Calculations on atomic S on the Ti(0001) surface (1.9 S atoms/nm², most stable site) with rev-vdW-DF2 (remark: magnetic, but relaxed without spin) yield a S z-coordinate relative to the top atoms of the clean slab (positive towards vacuum) of 1.54 Å, a distance between S and the closest Ti atom of 2.36 Å and an atoms-in-molecules (AIM) charge of sulfur of -1.17 e. Calculations on the transition state for diffusion of S into the Si-terminated MnP-type RhSi(011) surface (axes b < a < c, 1.3 S atoms/nm², between its most stable site on the surface and that up to 2.15 Å deep) with rev-vdW-DF2 (remark: the saddle leads to a state with a displaced host atom) yield a S z-coordinate relative to the top atoms of the clean slab (positive towards vacuum) of -2.03 Å, a distance between S and the closest Si atom of 2.11 Å, a distance between S and the closest Rh atom of 2.24 Å and an atoms-in-molecules (AIM) charge of sulfur of -0.79 e. With rev-vdW-DF2, we obtain for sulfur interstitial in the subsurface region of PtSi(011) (Si-terminated) (lattice setting b < a < c, 1.3 × 10¹⁴ S atoms/cm², most stable site at depth 2.37–4.73 Å) (remark: metastable, as a structure with a displaced host atom lies lower) a S z-coordinate relative to the top atoms of the clean slab (positive towards vacuum) of -4.83 Å, a distance between S and the closest Si atom of 2.09 Å, a distance between S and the closest Pt atom of 2.31 Å and an atoms-in-molecules (AIM) charge of sulfur of -0.74 e. Calculations on S substituted for one N atom 2.4 Å below the N-terminated ε-TaN(10-11) surface with rev-vdW-DF2 yield a S z-coordinate relative to the top atoms of the clean slab (positive towards vacuum) of -2.32 Å, a distance of S from the ideal lattice position of 0.10 Å, a distance between S and the closest Ta atom of 2.24 Å, an atoms-in-molecules (AIM) charge of sulfur of -1.17 e and a maximum displacement of the host atoms of 0.27 Å. With rev-vdW-DF2, we obtain for surface-bound atomic sulfur on rhodium (110) (sulfur in the energetically favored site, area density 1.6 nm⁻²) a S z-coordinate relative to the top atoms of the clean slab (positive towards vacuum) of 0.98 Å, a distance between S and the closest Rh atom of 2.30 Å and an atoms-in-molecules (AIM) charge of sulfur of -0.37 e. With rev-vdW-DF2, we obtain for one S atom filling a single Si vacancy 5.0 Å beneath the Ni/Si-terminated (010) facet of NiSi (cell edges b₀ < a₀ < c₀) a S z-coordinate relative to the top atoms of the clean slab (positive towards vacuum) of -4.97 Å, a distance of S from the ideal lattice position of 0.06 Å, a distance between S and the closest Ni atom of 2.21 Å, an atoms-in-molecules (AIM) charge of sulfur of -0.55 e and a maximum displacement of the host atoms of 0.08 Å. With rev-vdW-DF2, we obtain for subsurface interstitial S under the Si-terminated Mo3Si(110) surface (1.5 S atoms/nm², most stable site up to 2.15 Å deep) (remark: a host atom moved far off its site; metastable, as a structure with a displaced host atom lies lower) a S z-coordinate relative to the top atoms of the clean slab (positive towards vacuum) of -1.14 Å, a distance between S and the closest Mo atom of 2.20 Å, a distance between S and the closest Si atom of 2.39 Å and an atoms-in-molecules (AIM) charge of sulfur of -1.05 e. With rev-vdW-DF2, we obtain for S substituting for one Co atom at a depth of 3.8 Å in Co/Si-terminated CoSi2(110) a S z-coordinate relative to the top atoms of the clean slab (positive towards vacuum) of -3.71 Å, a distance of S from the ideal lattice position of 0.09 Å, a distance between S and the closest Si atom of 2.51 Å, an atoms-in-molecules (AIM) charge of sulfur of -1.26 e and a maximum displacement of the host atoms of 0.37 Å.